the reaction CH3CH(CH3)CH2C(CH3)CH3* → CH3CH(CH3)CHC(CH3)CH3* + H* on Ru(10-11) | r2SCAN+rVV10//rev-vdW-DF2 (remark: not checked against measurements) | reaction energy at infinite separation of the adsorbed species: -0.79 eV
dissociation of adsorbed MoF₄ into adsorbed MoF₃ and F on Mo(321) | optB88-vdW//rev-vdW-DF2 (remark: this method puts whole depositions too far uphill) | reaction energy at infinite separation of the adsorbed species: -0.68 eV
methyl-functionalized amorphous SiO₂ (model of SiOCH) with 2.8 Si-CH₃/nm² and 1.4 OH/nm², reaction [C2H3O2]* + CoCp2 → C5H5* + [C2H3O2]Co(C5H5) (CoCp2 = bis(cyclopentadienyl)cobalt) at a full inhibitor layer of acetic acid (bound by AcOH + OH* → C2H3O2* + H2O; 0.7 per nm²), 1.45 nm² periodic slab model | r2SCAN+rVV10 (remark: not checked against measurements; one patch of a glass that a learned potential made; the by-product is still bonded; the slab may have a lower form) | reaction energy from separated reactants to an intermediate with the byproduct still bound: 1.12 eV
CCHCHC(ads) → CHCHC(ads) + C(ads) on Rh(111) | optB88-vdW//rev-vdW-DF2 (remark: not checked against measurements) | reaction energy at infinite separation of the adsorbed species: 0.56 eV